{"formula": "Ru(acac)2(CO)2 adsorbed on Ru(10-15) precovered with 8.9 H per nm²", "case": "1.69 nm² cell, acac: acetylacetonate", "xc": "rev-vdW-DF2", "remark": "this method missed its lab check on clean surfaces; an adsorbed state may be short-lived; it binds differently on the clean surface", "weakening of adsorption relative to the clean surface (positive if weaker) [eV]": 1.05}
{"formula": "α-cristobalite SiO2(101) surface with 4.9 single silanol groups per nm²", "case": "Ga atom (bonded to 2 C and Cl, and to O of the surface) of intact adsorbed GaMe2Cl, areal coverage of 0.61 per square nanometer", "xc": "PBEsol ΔSCF on r²SCAN+rVV10 geometries", "remark": "its lab check passed, but had no case like this; its calibration, in a metal, may not carry over", "Ga 2p3/2 binding energy (referenced to the vacuum level of the adsorbate-free surface, calibrated to one measured line) [eV]": 1122.98}
{"formula": "InCl2I + HI → InClI2 + HCl (gas-phase protonolysis)", "xc": "transition-state theory with Eckart tunneling on ωB97M-V//ωB97X-D3(BJ)", "remark": "this method missed its lab check on rates; overstated, as the saddle lies below the reactants", "log₁₀ of the rate coefficient in cm³ molecule⁻¹ s⁻¹ at 100 °C in the high-pressure limit": -12.6, "log₁₀ of the rate coefficient in cm³ molecule⁻¹ s⁻¹ at 200 °C in the high-pressure limit": -12.7, "log₁₀ of the rate coefficient in cm³ molecule⁻¹ s⁻¹ at 300 °C in the high-pressure limit": -12.8, "log₁₀ of the rate coefficient in cm³ molecule⁻¹ s⁻¹ at 400 °C in the high-pressure limit": -12.8}
{"formula": "reduction [WOF5]⁻ + e⁻ → [WOF5]²⁻ in water", "xc": "PBE0-D3(BJ)/SMD//B3LYP-D4 with 12 explicit outer waters", "remark": "the method's mean absolute error on like measurements is 0.19 V", "E⁰ vs. standard hydrogen electrode [V]": -0.15}
{"formula": "Al-N bond breaking by HF(aq) in AlN modeled as an Al(OH)2(H2O)-NH2 cluster", "case": "3 additional explicit waters, etchant concentration 1 mol/L, via initial coordination of the entering group to the metal", "xc": "r²SCAN-D4/SMD//B3LYP-D4", "remark": "this method missed its lab check; the change with temperature is unreliable; the metal has fewer neighbors than in many solids, so may react far more easily than its film; the metal may hold too few waters; ωB97M-V's barriers on metals are below measured ones", "log10(k_Eyring/s⁻¹) per bond at 80 °C with 1 mol/L etchant": 8.1}
{"formula": "Si DB backed by three O atoms near the Si(001)/SiO2 interface", "case": "3.1 Å into the amorphous SiO2 from interface 1, total charge 0, reaction: Si-F + H2O → Si-OH + HF", "xc": "RPBE", "remark": "one path at one site in one model; not checked against measurements", "initial-state energy E_IS referenced to the isolated neutral passivated dangling bond and H2O(g) [eV]": 0.22, "transition-state energy relative to the isolated neutral passivated site and gas-phase H2O [eV]": 1.80, "relative energy of the final state (zero = neutral passivated site alone + H2O gas) [eV]": 0.60}
{"formula": "4H-SiC(0001), with one OH on each top Si atom", "case": "band of the Si-O stretch of OH bonded to Si (the lower in wavenumber of 2 such; 11 modes per cell), 1.0 nm² cell", "xc": "r²SCAN+rVV10", "remark": "an idealized termination", "bond length averaged over the stretching bonds [Å]": 1.654, "longitudinal interatomic force constant (Cartesian IFC) of the bond [eV/Å²]": 23.5}
{"formula": "clean (100) surface of TiN", "case": "surface Ti atom (bonded to 5 N, and to C of the adsorbate; 0.1 Å above the adsorbate-free surface's top heavy atom) beside the adsorbed product of the step AlMe3 → AlMe2* + Me*, areal coverage of 0.86 per square nanometer", "xc": "PBEsol ΔSCF on r²SCAN+rVV10 geometries", "remark": "its lab check passed, but had no case like this; the program warned about the relaxation's electronic state; the product may have lower forms", "titanium 2p3/2 core-electron binding energy shift (ΔCEBE) from the same level in the substrate [eV]": 0.24}
{"formula": "beta-Ga2O3", "case": "Pb-on-Ga substitution (PbGa), charge 0, spin 1/2, on the Ga site with 6 O at a mean 2.00 Å, about Cs symmetry, nucleus: O with 3 Ga at 1.86 to 2.07 Å and 1 Pb at 2.34 Å, 2.34 Å from the atom with the most spin, mean of 2 alike", "xc": "HSE06", "remark": "this charge is never the stable one", "¹⁷O A-tensor eigenvalue of smallest magnitude [MHz]": -41.2, "intermediate-magnitude principal value of the ¹⁷O hyperfine tensor [MHz]": -41.3, "oxygen-17 hyperfine interaction tensor eigenvalue farthest from zero [MHz]": -75.4, "core contribution to the ¹⁷O Fermi contact term [MHz]": 8.87}
{"formula": "dissociation of adsorbed CH3N into adsorbed CH3 and N on Mo/Si-terminated tetragonal MoSi2(110)", "xc": "harmonic transition-state theory on optB88-vdW//rev-vdW-DF2", "remark": "the same calculation in rev-vdW-DF2 missed its lab check on barriers", "log10(k_f/s⁻¹) at 200 °C": -2.8, "log10(k_f/s⁻¹) at 300 °C": -0.1, "log10(k_f/s⁻¹) at 400 °C": 1.8, "lg(k_rev/s⁻¹) at 300 °C, site-normalised, unit coverages": -0.4}
{"formula": "Sn at the coincidence interface of Ru(0001) with Al-terminated α-Al2O3(0001)", "case": "most stable site, one solute atom per 0.76 nm², matched at 3:1 surface cells, rotated by 30°, Al2O3 strained by -1.6% and -1.6%", "xc": "r2SCAN", "remark": "an idealized interface, with no sites tried inside the Al2O3; a lower structure may exist; a lower, rearranged form isn't counted", "shortest Sn-Ru distance from the solute [Å]": 2.68, "q_Bader of the Sn solute [e]": 0.73, "V_Voronoi of the Sn solute [Å^3]": 14.6}
{"formula": "amorphous Ga-Zn oxide (Ga:Zn = 1:1)", "case": "10 O atoms (those within 4 Å of the defect) at an O vacancy (charge +2; the missing O was bonded to 2 Ga and 1 Zn; nearest metals Ga at 1.6 Å, Ga at 2.0 Å, Zn at 2.0 Å, Zn at 3.0 Å and Zn at 3.4 Å)", "xc": "r2SCAN", "remark": "not checked against measurements; a learned potential made the glass; includes a lasting rearrangement of the glass; without the cell's charged background, about 0.2 eV higher per unit of positive charge", "mean initial-state ΔE_B(O 1s) relative to the same atoms with no defect [eV]": -0.06}